DFT results

r²SCAN gives ruthenium monoboride (Immm) an absorption of a small sphere in water (400 to 700 nm) of 14 μm²/μm³ and an absorption of a small sphere in water (700 to 1350 nm) of 6.5 μm²/μm³.
r²SCAN gives Sc2MgBi (P4/mmm) an absorption of a small sphere in water (400 to 700 nm) of 13 μm²/μm³ and an absorption of a small sphere in water (700 to 1350 nm) of 2.7 μm²/μm³.
r2SCAN+rVV10 gives AuBi2Sb2 (C2/m) an absorption of a small sphere in water (400 to 700 nm) of 5.1 μm²/μm³ and an absorption of a small sphere in water (700 to 1350 nm) of 0.92 μm²/μm³.
r²SCAN predicts that CaGa4Y (I-4m2) has an absorption of a small sphere in water (400 to 700 nm) of 16 μm²/μm³ and an absorption of a small sphere in water (700 to 1350 nm) of 8.8 μm²/μm³.
r²SCAN gives Ag2Cu4Sr3 (C2/m) an absorption of a small sphere in water (400 to 700 nm) of 27 μm²/μm³ and an absorption of a small sphere in water (700 to 1350 nm) of 9.3 μm²/μm³.
r2SCAN+rVV10 gives Se2Te4Ti3 (P3m1) an absorption of a small sphere in water (400 to 700 nm) of 14 μm²/μm³ and an absorption of a small sphere in water (700 to 1350 nm) of 6.4 μm²/μm³.
r²SCAN gives CdP3 (Pmmn) an absorption of a small sphere in water (400 to 700 nm) of 10 μm²/μm³ and an absorption of a small sphere in water (700 to 1350 nm) of 2.5 μm²/μm³.
r²SCAN gives Ca2Ge4IrPt (Amm2) an absorption of a small sphere in water (400 to 700 nm) of 18 μm²/μm³ and an absorption of a small sphere in water (700 to 1350 nm) of 8.7 μm²/μm³.
r²SCAN predicts that MgNiGe3 (Cmmm) has an absorption of a small sphere in water (400 to 700 nm) of 14 μm²/μm³ and an absorption of a small sphere in water (700 to 1350 nm) of 4.9 μm²/μm³.
r²SCAN gives CuLa2RuZn (P2_1/m) an absorption of a small sphere in water (400 to 700 nm) of 15 μm²/μm³ and an absorption of a small sphere in water (700 to 1350 nm) of 4.5 μm²/μm³.
r²SCAN gives ordered Ta1.5Nb1.5Ir (R32) an absorption of a small sphere in water (400 to 700 nm) of 9.2 μm²/μm³ and an absorption of a small sphere in water (700 to 1350 nm) of 3.1 μm²/μm³.
r²SCAN predicts that Mo3NNiPt (P2_13) has an absorption of a small sphere in water (400 to 700 nm) of 8.5 μm²/μm³ and an absorption of a small sphere in water (700 to 1350 nm) of 2.7 μm²/μm³.